Relaxed structures from a DFT study of C on N's site next to Si on Al's site in AlN (P63mc)

They can include metastable forms, forms that only their symmetry keeps from distorting, and reference structures, such as a clean host or a free molecule. Many lattices were held, and may come from another functional. Learned potentials proposed many of the starting structures, and made any amorphous part.

A supercell with the defect (35 Al, 1 C, 35 N and 1 Si atoms, charge +1, net moment 1 μB), relaxed in r2SCAN:
72
Lattice="-7.7678 -2.6908 -4.9789 7.7678 2.6908 -4.9789 4.6607 -8.0725 4.9789" pbc="T T T"
N -1.561 -0.897 -8.061
N 1.566 -0.903 -8.064
Al 0.001 -1.787 -7.501
N -1.534 -4.483 -5.574
N 1.551 -4.478 -5.573
N 4.662 -4.482 -5.566
N -3.103 -1.798 -5.569
N 0.007 -1.799 -5.593
N 3.134 -1.8 -5.568
N 4.619 0.894 -5.579
Al 1.54 -6.272 -4.976
Al 4.658 -6.287 -4.982
Al -3.079 -3.586 -4.974
Al 0.007 -3.582 -4.985
Al 3.11 -3.592 -4.971
Al -1.553 -0.891 -5.002
Al 1.568 -0.895 -5.003
Al 4.67 -0.882 -4.973
Al 6.138 1.808 -4.988
N 7.769 -0.931 -3.151
N -4.665 -6.282 -3.079
N -1.554 -6.268 -3.069
N 1.546 -6.265 -3.071
N 4.657 -6.282 -3.085
N 7.766 -6.282 -3.084
N -3.09 -3.593 -3.066
N 0.002 -3.57 -3.071
N 3.097 -3.593 -3.064
N 6.209 -3.598 -3.072
N -1.557 -0.888 -3.091
N 1.568 -0.889 -3.093
N 4.671 -0.899 -3.084
Al 0.006 -1.759 -2.572
Al -3.106 -7.176 -2.488
Al -0.003 -7.178 -2.49
Al 3.104 -7.167 -2.496
Al 6.209 -7.172 -2.496
Al -4.647 -4.492 -2.486
Al -1.539 -4.481 -2.487
Al 1.543 -4.479 -2.487
Al 4.653 -4.495 -2.484
Al 7.763 -4.495 -2.479
Al -3.115 -1.794 -2.494
Al 3.118 -1.796 -2.492
Al 6.197 -1.816 -2.485
Al 9.341 -1.813 -2.485
Al 4.652 0.893 -2.488
N -1.548 -9.865 -0.596
N -0.002 -7.185 -0.59
N 3.097 -7.164 -0.596
N 6.199 -7.175 -0.598
N 4.64 -4.486 -0.584
N 7.757 -4.484 -0.583
N 10.86 -4.477 -0.591
N 3.154 -1.796 -0.596
N -1.468 -4.477 -0.546
N 1.47 -4.473 -0.545
C -0.003 -1.91 -0.494
Al 0.003 -8.974 -0.002
Al -1.548 -6.313 0.016
Al 1.541 -6.308 0.013
Al 4.653 -6.279 0.002
Al 7.743 -6.277 -0.001
Si 0.001 -3.652 0.044
Al 3.103 -3.576 0.01
Al 6.206 -3.588 0.004
Al 1.631 -0.885 -0.014
N 1.547 -6.285 1.903
N 4.658 -6.277 1.902
N 7.767 -6.277 1.898
Al 3.105 -7.169 2.491
Al 6.215 -7.166 2.486

A supercell with the defect (35 Al, 1 C, 35 N and 1 Si atoms, charge +1, net moment 1 μB), relaxed in HSE06:
72
Lattice="-7.7678 -2.6908 -4.9789 7.7678 2.6908 -4.9789 4.6607 -8.0725 4.9789" pbc="T T T"
N -1.561 -0.897 -8.061
N 1.566 -0.903 -8.063
Al 0.001 -1.786 -7.501
N -1.534 -4.483 -5.575
N 1.551 -4.477 -5.574
N 4.662 -4.482 -5.566
N -3.103 -1.798 -5.569
N 0.007 -1.8 -5.592
N 3.135 -1.8 -5.567
N 4.619 0.894 -5.579
Al 1.54 -6.272 -4.976
Al 4.658 -6.287 -4.982
Al -3.078 -3.586 -4.974
Al 0.007 -3.583 -4.985
Al 3.11 -3.592 -4.971
Al -1.554 -0.891 -5.003
Al 1.57 -0.894 -5.004
Al 4.671 -0.882 -4.973
Al 6.136 1.809 -4.988
N 7.769 -0.931 -3.154
N -4.665 -6.281 -3.079
N -1.554 -6.267 -3.069
N 1.546 -6.265 -3.07
N 4.657 -6.282 -3.084
N 7.766 -6.282 -3.084
N -3.089 -3.593 -3.066
N 0.002 -3.569 -3.07
N 3.097 -3.593 -3.063
N 6.209 -3.599 -3.072
N -1.558 -0.888 -3.091
N 1.568 -0.888 -3.093
N 4.672 -0.899 -3.084
Al 0.006 -1.759 -2.584
Al -3.106 -7.176 -2.488
Al -0.003 -7.178 -2.491
Al 3.103 -7.168 -2.496
Al 6.21 -7.172 -2.496
Al -4.647 -4.491 -2.486
Al -1.539 -4.48 -2.487
Al 1.543 -4.479 -2.487
Al 4.653 -4.495 -2.484
Al 7.763 -4.495 -2.479
Al -3.115 -1.794 -2.494
Al 3.119 -1.796 -2.493
Al 6.197 -1.816 -2.486
Al 9.341 -1.813 -2.486
Al 4.653 0.894 -2.488
N -1.548 -9.865 -0.596
N -0.002 -7.185 -0.59
N 3.097 -7.164 -0.596
N 6.199 -7.175 -0.597
N 4.639 -4.485 -0.584
N 7.757 -4.484 -0.582
N 10.859 -4.477 -0.591
N 3.154 -1.796 -0.596
N -1.466 -4.477 -0.544
N 1.468 -4.473 -0.544
C -0.002 -1.913 -0.49
Al 0.003 -8.974 -0.002
Al -1.548 -6.314 0.016
Al 1.541 -6.309 0.013
Al 4.653 -6.279 0.002
Al 7.743 -6.277 -0.001
Si 0 -3.658 0.043
Al 3.102 -3.575 0.01
Al 6.205 -3.588 0.004
Al 1.632 -0.884 -0.013
N 1.547 -6.285 1.904
N 4.658 -6.277 1.902
N 7.768 -6.277 1.898
Al 3.105 -7.169 2.491
Al 6.216 -7.165 2.486

A supercell with the defect (35 Al, 1 C, 35 N and 1 Si atoms, charge +1, net moment 1 μB), relaxed in PBEsol:
72
Lattice="-7.7678 -2.6908 -4.9789 7.7678 2.6908 -4.9789 4.6607 -8.0725 4.9789" pbc="T T T"
N -1.562 -0.897 -8.06
N 1.567 -0.903 -8.062
Al 0.001 -1.79 -7.506
N -1.533 -4.483 -5.573
N 1.552 -4.478 -5.572
N 4.662 -4.481 -5.566
N -3.103 -1.798 -5.569
N 0.008 -1.8 -5.596
N 3.135 -1.801 -5.567
N 4.619 0.894 -5.579
Al 1.54 -6.272 -4.976
Al 4.659 -6.287 -4.984
Al -3.078 -3.586 -4.973
Al 0.007 -3.58 -4.983
Al 3.11 -3.592 -4.97
Al -1.551 -0.892 -5.003
Al 1.568 -0.896 -5.004
Al 4.673 -0.883 -4.975
Al 6.143 1.807 -4.992
N -4.666 -6.282 -3.079
N -1.555 -6.268 -3.068
N 1.546 -6.266 -3.07
N 4.657 -6.281 -3.085
N 7.766 -6.282 -3.085
N -3.09 -3.593 -3.065
N 0.002 -3.571 -3.069
N 3.097 -3.593 -3.063
N 6.209 -3.598 -3.071
N -1.558 -0.888 -3.091
N 1.568 -0.889 -3.093
N 4.672 -0.899 -3.085
N 7.768 -0.933 -3.15
Al 0.005 -1.76 -2.556
Al -3.107 -7.176 -2.489
Al -0.003 -7.178 -2.491
Al 3.104 -7.167 -2.497
Al 6.209 -7.171 -2.497
Al -4.646 -4.493 -2.487
Al -1.54 -4.481 -2.484
Al 1.544 -4.479 -2.485
Al 4.654 -4.495 -2.485
Al 7.763 -4.495 -2.48
Al -3.114 -1.794 -2.495
Al 3.118 -1.795 -2.493
Al 6.198 -1.815 -2.485
Al 9.339 -1.813 -2.485
Al 4.651 0.891 -2.489
N -1.549 -9.865 -0.597
N -0.002 -7.184 -0.591
N 3.097 -7.164 -0.597
N 6.199 -7.175 -0.598
N 4.639 -4.485 -0.584
N 7.756 -4.484 -0.582
N 10.86 -4.476 -0.591
N 3.155 -1.796 -0.596
N -1.468 -4.477 -0.545
N 1.471 -4.473 -0.545
C -0.002 -1.907 -0.497
Al 0.004 -8.974 -0.003
Al -1.548 -6.312 0.015
Al 1.541 -6.307 0.013
Al 4.653 -6.279 0.002
Al 7.744 -6.278 -0.001
Si 0.001 -3.647 0.04
Al 3.101 -3.576 0.008
Al 6.205 -3.588 0.004
Al 1.626 -0.886 -0.016
N 1.546 -6.285 1.904
N 4.658 -6.277 1.902
N 7.767 -6.277 1.898
Al 3.105 -7.169 2.49
Al 6.215 -7.167 2.484

A supercell with the defect (35 Al, 1 C, 35 N and 1 Si atoms, charge +1, net moment 1 μB), relaxed in RPBE:
72
Lattice="-7.7678 -2.6908 -4.9789 7.7678 2.6908 -4.9789 4.6607 -8.0725 4.9789" pbc="T T T"
N -1.561 -0.897 -8.061
N 1.566 -0.903 -8.063
Al 0.001 -1.789 -7.505
N -1.533 -4.483 -5.573
N 1.551 -4.478 -5.571
N 4.662 -4.481 -5.566
N -3.102 -1.798 -5.569
N 0.008 -1.8 -5.595
N 3.135 -1.801 -5.567
N 4.62 0.894 -5.579
Al 1.54 -6.273 -4.976
Al 4.659 -6.287 -4.984
Al -3.079 -3.586 -4.973
Al 0.007 -3.58 -4.983
Al 3.11 -3.592 -4.97
Al -1.551 -0.892 -5.003
Al 1.568 -0.896 -5.003
Al 4.672 -0.883 -4.975
Al 6.144 1.806 -4.993
N -4.666 -6.282 -3.079
N -1.555 -6.268 -3.068
N 1.546 -6.266 -3.07
N 4.657 -6.281 -3.085
N 7.766 -6.282 -3.085
N -3.09 -3.593 -3.065
N 0.002 -3.57 -3.069
N 3.097 -3.593 -3.063
N 6.209 -3.598 -3.071
N -1.558 -0.888 -3.09
N 1.568 -0.889 -3.091
N 4.672 -0.899 -3.084
N 7.768 -0.932 -3.149
Al 0.005 -1.759 -2.555
Al -3.107 -7.176 -2.489
Al -0.003 -7.178 -2.492
Al 3.104 -7.167 -2.498
Al 6.209 -7.172 -2.497
Al -4.647 -4.493 -2.487
Al -1.54 -4.481 -2.485
Al 1.544 -4.479 -2.485
Al 4.654 -4.495 -2.485
Al 7.763 -4.495 -2.48
Al -3.114 -1.794 -2.495
Al 3.118 -1.795 -2.493
Al 6.198 -1.815 -2.485
Al 9.339 -1.813 -2.485
Al 4.652 0.892 -2.489
N -1.549 -9.865 -0.597
N -0.002 -7.185 -0.591
N 3.097 -7.164 -0.597
N 6.199 -7.176 -0.598
N 4.639 -4.485 -0.583
N 7.756 -4.484 -0.582
N 10.86 -4.476 -0.591
N 3.155 -1.796 -0.596
N -1.469 -4.477 -0.546
N 1.472 -4.473 -0.545
C -0.002 -1.906 -0.496
Al 0.003 -8.974 -0.003
Al -1.548 -6.312 0.015
Al 1.541 -6.308 0.012
Al 4.653 -6.279 0.001
Al 7.744 -6.278 -0.002
Si 0.001 -3.647 0.04
Al 3.101 -3.575 0.008
Al 6.205 -3.588 0.004
Al 1.625 -0.887 -0.017
N 1.546 -6.285 1.904
N 4.658 -6.277 1.902
N 7.768 -6.277 1.898
Al 3.105 -7.169 2.49
Al 6.215 -7.166 2.484
